DFT results

crystal, case, functional, remark, result
F transfer from Al(N(CH3)2)3F* to the Al/Ir-terminated IrAl(110) surface to give Al(N(CH3)2)3* and F*, -, rev-vdW-DF2, this method missed its lab check, reaction barrier measured from the adsorbed reactant 0.95 eV
SiHOH* → SiOH* + H* on Mo(110), -, RPBE//rev-vdW-DF2, -, reaction barrier measured from the adsorbed reactant 0.03 eV
dissociation of adsorbed SiFI into SiI* and F* on Si-terminated CoSi2(111), -, rev-vdW-DF2, this method missed its lab check, reaction barrier measured from the adsorbed reactant 0.85 eV
CNH2(ads) → NH2(ads) + C(ads) on Ir(111), -, optB88-vdW//rev-vdW-DF2, the same calculation in rev-vdW-DF2 missed its lab check, reaction barrier measured from the adsorbed reactant 1.81 eV
bond scission of adsorbed SiH2OH that gives SiH2* and OH* on Si-terminated WSi2(112) with the tetragonal crystal structure, -, RPBE//rev-vdW-DF2, -, reaction barrier measured from the adsorbed reactant 0.05 eV
the reaction CN* → C* + N* on Rh(111) precovered with 4.0 C per nm², 1.01 nm² cell, r2SCAN+rVV10//rev-vdW-DF2, "the same calculation in rev-vdW-DF2 missed its lab check on clean surfaces' barriers; the layer rearranges into a higher form than its reference, and a lower one may exist; the slab's lower magnetic state isn't used", reaction barrier measured from the adsorbed reactant 1.92 eV
hydrogen transfer from adsorbed Ta(NH2)Cl to the N-terminated ε-TaN(10-11) surface to form adsorbed Ta(NH)Cl, -, optB88-vdW//rev-vdW-DF2, the same calculation in rev-vdW-DF2 missed its lab check, reaction barrier measured from the adsorbed reactant 0.90 eV
CCHCCHO* → CCHCCO* + H* on Ru(10-11), -, rev-vdW-DF2, this method missed its lab check, reaction barrier measured from the adsorbed reactant 0.66 eV
reaction Cu(acac)2* → Cu(CH3C(O)CHC(CH2)O)(acac)* + H* on Al-terminated θ-CuAl2(001) precovered with 1.6 acac per nm², "1.83 nm² cell, acac: acetylacetonate", RPBE//rev-vdW-DF2, "the surface itself rearranges; the layer rearranges into a higher form than its reference, and a lower one may exist; it may split as it lands", reaction barrier measured from the adsorbed reactant 1.38 eV
CN* -> C* + N* on Si-terminated NiSi2(111), -, rev-vdW-DF2, this method missed its lab check; the surface itself rearranges; a much lower path may exist, reaction barrier measured from the adsorbed reactant 2.81 eV
the reaction SiI3N(CH3)2* → N(CH3)2* + SiI3* on Si-terminated C49-TiSi2(021) (axes a < c < b), -, r2SCAN+rVV10//rev-vdW-DF2, "the same calculation in rev-vdW-DF2 missed its lab check; only an estimate, as no saddle converged", reaction barrier measured from the adsorbed reactant 1.38 eV; transition-state energy relative to the gas-phase reactant 0.60 eV
dissociation of adsorbed CH3NH2 into CH3NH* and H* on Al-terminated Al3Ti(110), -, optB88-vdW//rev-vdW-DF2, the same calculation in rev-vdW-DF2 missed its lab check, reaction barrier measured from the adsorbed reactant 1.19 eV; transition-state energy relative to the gas-phase reactant 0.13 eV